Compound & Space group & Theory & Result \\
\hline
Cl5MnSr & #15 & r²SCAN+U+rVV10 & average QTAIM atomic volume of Sr 19.4 Å3; average QTAIM atomic volume of Mn 9.6 Å3; average QTAIM atomic volume of Cl 30.3 Å3 \\
AuLa2Sn & #11 & r2SCAN & average QTAIM atomic volume of La 25.5 Å3; average QTAIM atomic volume of Au 33.1 Å3; average QTAIM atomic volume of Sn 37.6 Å3 \\
Fr2Li2O4Si & #2 & r2SCAN & average QTAIM atomic volume of Fr 35.9 Å3; average QTAIM atomic volume of Li 3.1 Å3; average QTAIM atomic volume of Si 2.9 Å3; average QTAIM atomic volume of O 17.8 Å3 \\
Ga2NbPt2Ta & #6 & r2SCAN & average QTAIM atomic volume of Ta 14.8 Å3; average QTAIM atomic volume of Nb 14.6 Å3; average QTAIM atomic volume of Pt 24.7 Å3; average QTAIM atomic volume of Ga 15.2 Å3 \\
Ba2Bi2SY2 & #139 & r²SCAN+rVV10 & average QTAIM atomic volume of Ba 33.4 Å3; average QTAIM atomic volume of Y 17.7 Å3; average QTAIM atomic volume of Bi 56.2 Å3; average QTAIM atomic volume of S 26.2 Å3 \\
Na4O8Pd3Rh & #12 & r2SCAN & average QTAIM atomic volume of Na 8.0 Å3; average QTAIM atomic volume of Pd 15.3 Å3; average QTAIM atomic volume of Rh 11.0 Å3; average QTAIM atomic volume of O 12.5 Å3 \\
Nb4Au2CN & P-3m1 & r2SCAN & average QTAIM atomic volume of Nb 13.0 Å3; average QTAIM atomic volume of Au 22.8 Å3; average QTAIM atomic volume of C 11.3 Å3; average QTAIM atomic volume of N 10.0 Å3 \\
In3Sc12Y & #123 & r2SCAN & average QTAIM atomic volume of Y 25.1 Å3; average QTAIM atomic volume of Sc 19.4 Å3; average QTAIM atomic volume of In 41.1 Å3 \\
Sc5Ru4Zn & P4/mmm & r2SCAN & average QTAIM atomic volume of Sc 10.4 Å3; average QTAIM atomic volume of Ru 23.3 Å3; average QTAIM atomic volume of Zn 22.5 Å3 \\
AlTe3Y & #40 & r²SCAN+rVV10 & average QTAIM atomic volume of Y 16.4 Å3; average QTAIM atomic volume of Al 8.8 Å3; average QTAIM atomic volume of Te 49.8 Å3 \\
BiGa2Sr5 & #140 & r2SCAN & average QTAIM atomic volume of Sr 25.1 Å3; average QTAIM atomic volume of Ga 45.5 Å3; average QTAIM atomic volume of Bi 66.6 Å3 \\
Ca2S4Sn & #55 & r2SCAN & average QTAIM atomic volume of Ca 13.6 Å3; average QTAIM atomic volume of Sn 15.0 Å3; average QTAIM atomic volume of S 29.5 Å3 \\